DFT results

Crystal	Space group	Case	Theory	Remark	Result
cubic copper	#225	constant hydrostatic P = 4 GPa, tension ∥ [100], other σ$_{ij}$ relaxed, σ and ε referenced to the state under P alone	RPBE	not checked against measurements; in r2SCAN an instability sets in before the peak	theoretical tensile strength, taken at the first true-stress peak 25.8 GPa; engineering strain corresponding to the ideal tensile strength 37.5 %
cubic SrTiO3	Pm-3m	P on O's site	r2SCAN with HSE06 band edges	a further charge may be stable; this method missed its lab check	maximum stable charge state, q$_{max}$ 5 e; lowest value of q among the stable charge states -1 e
substitutional F on the Se site in freestanding InSe monolayer	-	-	dielectric-dependent range-separated hybrid r2SCAN	such values missed their lab check	(+1/0) CTL above the VBM 1.90 eV; (+1/0) CTL below the CBM 1.28 eV; (+1/0) charge transition level relative to the vacuum level -5.04 eV; (0/−1) CTL above the VBM 2.29 eV; (0/−1) CTL below the CBM 0.89 eV; (0/-1) charge transition level relative to the vacuum level -4.65 eV
bare (0001)-oriented cobalt surface	-	surface Co atom (bonded to H and 9 Co, and to C of the adsorbate; 0.1 Å above the adsorbate-free surface's top heavy atom) beside reacted Pt(MeCp)Me3 (split into C7H10Pt (on Co) and 2 × CH3 (on Co)), θ = 1.19 nm⁻²	RPBE ΔSCF on r2SCAN+rVV10 geometries	its lab check passed, but had no case like this; its calibration, in a metal, may not carry over; other products may be lower; about the mean of a spin-split line	Co 2p3/2 BE (vs. E$_{F}$, one-point calibration to experiment) 778.19 eV
amorphous phase of InGaZnO$_{4}$ (3 K/ps quench)	-	Zn atom (bonded to 4 O; 3.76 Å from the defect) at an O vacancy holding two H (charge +2; as one H on metal and a hydroxyl; the missing O was bonded to 1 In, 1 Ga and 2 Zn; nearest metals Ga at 1.9 Å, Zn at 2.1 Å, Zn at 2.5 Å, In at 2.6 Å and Ga at 3.5 Å)	HSE06 on r2SCAN geometries	such values missed their lab check; a learned potential made the glass; includes a lasting rearrangement of the glass	electric quadrupole interaction constant C_Q(⁶⁷Zn) 28.3 MHz
amorphous oxide with a metal composition of In:Ga:Zn = 1:4:1	-	O atom (bonded to 3 Ga; 3.88 Å from the defect) (the lower in coupling of 2 such) at interstitial H (charge +1; as a hydroxyl; nearest metals In at 2.4 Å, Ga at 2.5 Å, Ga at 2.6 Å, Ga at 2.8 Å and Ga at 3.0 Å)	HSE06 on r2SCAN geometries	such values missed their lab check; a learned potential made the glass	¹⁷O quadrupolar coupling constant C_Q 5.14 MHz
CH$_{2}$CHO(ads) → CHCHO(ads) + H(ads) on the W(110) surface	-	-	harmonic transition-state theory on optB88-vdW//rev-vdW-DF2	the same calculation in rev-vdW-DF2 missed its lab check on barriers	lg(k$_{fwd}$/s⁻¹) at 200 °C 9.2; lg(k$_{fwd}$/s⁻¹) at 300 °C 9.9; lg(k$_{fwd}$/s⁻¹) at 400 °C 10.4; log10 of the reverse rate constant in s⁻¹ at 300 °C, per site at unit coverages 4.8
adsorbed CH$_{2}$C(CH)CH$_{2}$ on Si-terminated tetragonal WSi$_{2}$(112)	-	-	rev-vdW-DF2	this method missed its lab check	formation energy w.r.t. CH$_{4}$(g) + H$_{2}$(g) 3.30 eV
a 3-atom Al cluster on Ta(110)	-	lowest flat-lying form	r2SCAN+rVV10	-	smallest Al-Al separation within the cluster 2.61 angstrom; nearest-neighbour distance to surface Ta 2.67 angstrom; Q$_{Bader}$ of the cluster 0.03 e; sum of the Hirshfeld spin moments of the cluster atoms 0.0 μ_B; cluster/support interaction energy with the isolated cluster kept at its adsorbed geometry (positive for attraction) 8.59 eV
2H-aluminum nitride	-	La-on-Al substitution, BTE-RTA at 300 K, neutral defect density of 1e20 cm^-3	HSE06 (partly with r2SCAN force constants) + T-matrix and Boltzmann transport	the same calculation in r2SCAN missed its lab check; from a small supercell, whose images affect the defect strongly	ν at 50% cumulative κ$_{L}$ 6.7 THz; phonon MFP at 50% thermal conductivity accumulation 49 nm
gas-phase ion-pair formation e⁻ + SiMe3(NEt2) → SiMe3⁻ + NEt2⁺ (rearranged) + e⁻	-	-	PBE0-D3(BJ)//ωB97X-D3(BJ)	not checked against measurements	0 K thermochemical limit for the reaction 8.25 eV
Ta(NH)F$_{2}$* dissociation into TaF$_{2}$* + NH* on the nitrogen-terminated (10$\bar{1}$1) surface of ε-TaN	-	-	RPBE//rev-vdW-DF2	the saddle has no imaginary mode on a rigid slab	barrier height from the adsorbed reactant to the transition state 0.76 eV
Ru (0001), bare	-	reaction Ru(dmbd)(CO)3 → C9H9O3Ru* + H* (by C-H scission; Ru(dmbd)(CO)3 = tricarbonyl(2,3-dimethylbutadiene)ruthenium) at a full inhibitor layer of acetic acid (bound by AcOH → C2H3O2* + ½ H2; 7.6 per nm²), supercell area 1.57 nm², p$_{gas}$ = 10 Pa	transition-state theory on optB88-vdW//r2SCAN+rVV10	not checked against measurements; from a constrained structure, not a true saddle; the final products' energy is unknown; the inhibitors move aside, over an unknown barrier; with estimated vibrations	log₁₀ of the net reaction rate per surface site (s⁻¹) at 150 °C, side reactions ignored -60.4; log₁₀ of the net reaction rate per surface site (s⁻¹) at 250 °C, side reactions ignored -49.4; log₁₀ of the net reaction rate per surface site (s⁻¹) at 350 °C, side reactions ignored -41.9
gallium zinc oxide (amorphous, 1 Ga per 5 Zn)	-	H atom (neighbours Ga at 1.57 Å (which has 3 O); nearest O at 2.62 and 2.78 Å) at an O vacancy holding one H (charge 0; as H on metal; the missing O was bonded to 1 Ga and 2 Zn; nearest metals Ga at 1.6 Å, Zn at 2.1 Å, Zn at 2.9 Å, Zn at 3.1 Å and Zn at 3.5 Å)	r2SCAN	a learned potential made the glass; this form is never the stable one in HSE06	atomic s spin population ρ$_{s}$ in the PAW sphere 0.005 electrons
TiAl	P4/mmm	free-standing 0.78 nm diameter [001] nanowire, indices of the four-atom cell, 12 atoms per repeat, as Al6Ti6	r2SCAN	this method missed its lab check on elements' work functions; magnetic here, unlike the bulk, perhaps spuriously; counted from a Fermi level inside its gap	work function Φ 3.40 eV
Si vacancy on Ni/Si-terminated δ-Ni2Si(001)	-	unreconstructed surface, lowest-energy termination	r2SCAN	this method missed its lab check on pure metals' adatoms; its lowest form is Si vacancy plus Ni vacancy plus Ni adatom; a lower form of the defect may exist; may not be converged with the cell's size; this ideal face wouldn't be stable in equilibrium	diffusion barrier E$_{m}$ along [010] 0.97 eV; E$_{saddle}$ (along [010], relative to the unreconstructed defect) 0.82 eV